1. a shorted capacitor of polar (Pca21) Hf0.5Zr0.5O2 (001) between O-ended IrO2(100) electrodes, 8 cation planes thick, ordered alloy, rutile IrO2 strained to fit the film, abrupt single-domain model, polarization counted from cubic fluorite, with 1 O added for each outermost cation at its top interface, polarized toward the top interface, planes counted from the interface that the polarization points away from: r2SCAN+rVV10 (remark: not checked against measurements) polar cation–anion offset (out of plane, cation plane no. 8) 0.35 angstrom